DFT results

1. NH2NH adsorbed on Mo(110) already carrying 8.9 Cl adatoms per square nanometre, A = 1.12 nm²: rev-vdW-DF2 (remark: this method missed its lab check on clean surfaces; the layer rearranges into a higher form than its reference, and a lower one may exist) ΔEf [NH3(g)/H2(g) reference] 1.13 eV, ΔE_ads relative to the clean surface (positive = weaker adsorption) 1.51 eV
2. reaction of water with GeF3-OSiH3 (SiGe oxide cluster model) that breaks the Ge–O bond in aqueous solution, pure water, 3 explicit water molecules added, via the associative pathway: LC-ωPBE-D3(BJ)/SMD//B3LYP-D4 (remark: this method missed its lab check; no saddle was found, so a constrained structure stands in for it) G(TS1) − G(separated reactants) for Ge–O formation at 25 °C 26.6 kJ mol⁻¹
3. wurtzite GaN with In on 8.33% of the cation sites, stress-free, one quasi-random Ga44In4N48 cell, single domain: r2SCAN+rVV10 (remark: not checked against measurements) stress-form piezoelectric constant (e33) 0.84 C/m2, stress-form piezoelectric constant (e31) -0.46 C/m2, stress-form piezoelectric constant (e15) -0.33 C/m2, thin-film piezoelectric stress constant e31,f (clamped) -0.68 C/m2
4. surface reaction Ta(NH)F3(a) → TaNF3(a) + H(a) on the N termination of ε-TaN(10-11): RPBE//rev-vdW-DF2 reaction barrier measured from the adsorbed reactant 1.22 eV
5. I atom adsorbed on the Al/Rh-terminated (110) surface of RhAl: detailed balance with unit sticking on rev-vdW-DF2 (remark: this method missed its lab check on binding energies) lg(k_des/s⁻¹) at T = 200 °C -18.9, lg(k_des/s⁻¹) at T = 300 °C -13.2, lg(k_des/s⁻¹) at T = 400 °C -9.2
6. extra Bi atom in organosilicate low-k glass (SiCOH) with one methyl group bonded to each Si, in the 0 charge state, mean over the most stable site of each cell: r²SCAN (remark: not checked against measurements; the glass is a bond-switching model) insertion energy relative to bulk Bi 2.33 eV, solution energy relative to a free bismuth atom 0.05 eV
7. methylated a-SiO2 slab modeling SiOCH, bearing 2.8 Si-CH3 groups and 1.4 OH groups per nm², reaction OH* + MeSO3H → O3SMe* + H2O (MeSO3H = methanesulfonic acid), 1.45 nm² supercell, gas pressure 10 Pa: transition-state theory on HSE06-D3(BJ)//r2SCAN+rVV10 (remark: r2SCAN+rVV10 missed its lab check on sticking probabilities; a higher saddle may lie on the way; a lower path may exist; one patch of a glass that a learned potential made; the saddle covers only part of the step; the slab may have a lower form) log10 of the net rate per site in s⁻¹ at 150 °C, ignoring competing reactions -2.0, log10 of the net rate per site in s⁻¹ at 250 °C, ignoring competing reactions -1.9, log10 of the net rate per site in s⁻¹ at 350 °C, ignoring competing reactions -1.8, log10 of the net rate per site in s⁻¹ at 450 °C, ignoring competing reactions -1.7
8. amorphous oxide with a metal composition of In:Ga:Zn = 1:2:1, O atom (neighbours Ga at 1.83 Å (which has 4 O), In at 2.06 Å (5 O), Zn at 2.19 Å (5 O)), melt-quench model no. 2, without defects, 1 eV smearing, energy calibration from the experimental ZnO peak position: r2SCAN with a full core hole (remark: not checked against measurements; a learned potential made the glass) cross section at the 1st of 4 maxima in the O K-edge NEXAFS spectrum 0.94 Mb, peak absorption cross section at the oxygen K edge (2nd peak out of 4) 0.83 Mb, photoabsorption cross-section σ at the 3rd of 4 O K-edge peaks 0.66 Mb, O K-edge XAS peak cross-section (peak 4 of 4) 0.44 Mb